Computed values

Q: What does r²SCAN+rVV10 give for Zr5N2 in No. 15?
A: The cell volume per atom is 17.2 Å³ per atom.

Task: estimate the r²SCAN result for the Gd2PbO2(103) surface in No. 139.
Answer: r2SCAN E_ads(CH4, molecular) -0.27 eV

Task: estimate the r²SCAN result for CuRhLa in No. 62.
Answer: theoretical band-gap energy 0.00 eV

Q: What does r²SCAN give for AlInCu2S4 in No. 82?
A: The ρ is 4.18 g/cm³, the energy relative to competing phases is 5 meV/atom and the cohesive energy (E_coh) is 4.00 eV/atom.

Q: What does the study of a defect (r²SCAN+rVV10, against HSE06's band edges) give for a substitutional C impurity at the O site (C_{O}) in Au2Se3O10 in No. 36?
A: The defect formation energy at mid-gap under the most favorable growth conditions is 4.87 eV.

Task: estimate the r²SCAN result for Zr2Zn2Al in Fdd2.
Answer: modulus of rigidity 64 GPa and Young modulus 163 GPa

Q: What does HSE give for Mg2SeS in No. 115?
A: The theoretical band-gap energy is 3.84 eV.

Task: estimate the the study of adsorption in HSE06+D4 (starting from r²SCAN+rVV10's structures) result for the MgAg2GeS4(010) surface in No. 7 (slab: large).
Answer: E_ads of CO (HSE06+D4) -0.53 eV

Q: What does r²SCAN+rVV10 give for the NiSc2As(111) surface in No. 38 (NSP calculation)?
A: The γ_surf is 1.40 J m-2.

Task: estimate the r²SCAN result for Ho5Ni2Bi in I4/mcm.
Answer: heat of formation -0.51 eV/atom

Q: What does HSE give for MoVLiO6 in No. 8?
A: The heat of formation is -2.16 eV/atom.

Task: estimate the r²SCAN+rVV10 result for RhBiTe in No. 198.
Answer: ρ 10.42 g/cm³, energy relative to competing phases -79 meV/atom and cohesive energy (E_coh) 4.03 eV/atom
In the lab, RhBiTe (pyrite type) shows a density of 10.61 g/cm³ (298 K, X-ray density).